Simulation summary

HSE06 gives Ar in an interstitial position (Arᵢ) in tetragonal perovskite PbTiO₃ (remark: the carriers may be the host's own; a lower state may be missing; a charge may not be stable; the host's gap is unsure; the guest may have taken a host atom's site; this method missed its lab check) an ε(+2/+4) − Ev of 0.27 eV and an Ec − ε(+2/+4) of 2.85 eV.
HSE06 gives a substitutional Al dopant next to a substitutional Al dopant (Al_Ge–Al_Ge) in diamond-cubic Ge (total spin moment of 0 μB in the 0 charge state and 1 μB in the -1 charge state) (remark: the pair isn't bound at some charges; one charge would lose its carrier to a band) an ε(-1/0) − Ev of -0.01 eV and an Ec − ε(-1/0) of 0.80 eV.
r²SCAN gives K on Al's site in wurtzite AlN [P63mc] (net spin 1 μB at charge -1 and 0 μB at charge -2) (remark: this method missed its lab check) an ε(-2/-1) − Ev of 1.70 eV and an Ec − ε(-2/-1) of 3.21 eV.
HISS predicts that Ge at the Al position (Ge_Al) in B3 AlAs (total spin moment of 0 μB in the +1 charge state and 1 μB in the 0 charge state) (remark: this method missed its lab check) has an ε(0/+1) − Ev of 2.15 eV and an Ec − ε(0/+1) of 0.22 eV.
DD-r2SCAN gives Mg at the Zr position next to C at the O position (Mg_Zr–C_O) in monoclinic ZrO₂ [P2₁/c] (most stable geometry for each charge state) (remark: its two charges lie on unlike sites or axes; not checked against measurements) an ε(+2/+4) − Ev of 2.90 eV, a ∂(ε(+4/+2) − E_VBM)/∂P of -31 meV/GPa and a pressure coefficient of EC − ε(+4/+2) of 33 meV/GPa.
HSE06 predicts that an O vacancy next to Si at the Hf position (V_O–Si_Hf) in ordered Hf₀.₅Zr₀.₅O₂ [Pc] (at an O site coordinated by 2 Hf and 1 Zr (mean distance 2.11 Å), magnetic moment 1 μB in charge state +1 and 0 μB in charge state 0, metastable configuration in charge state +1) (remark: it has rearranged away from the named sites; one charge is never the lowest (negative U)) has an ε(0/+1) − Ev of 2.72 eV and an Ec − ε(0/+1) of 2.89 eV.
HSE06 gives Zr at the Mg position (Zr_Mg) in MgAl₂O₄ spinel [Fd-3m] (remark: less sure for a partly filled d or f shell; the host's gap may be too narrow) an ε(+1/+2) − Ev of 5.26 eV, an Ec − ε(+1/+2) of 1.93 eV, an ε(0/+1) − Ev of 6.49 eV and an Ec − ε(0/+1) of 0.69 eV.
r2SCAN+rVV10 + spin-orbit coupling gives OH on S's site in free-standing monolayer MoSSe (Janus 2H) (remark: such values missed their lab check) an ε(0/+1) − Ev of 1.12 eV, an Ec − ε(0/+1) of 0.48 eV and a CTL (+1/0) w.r.t. vacuum of -4.69 eV.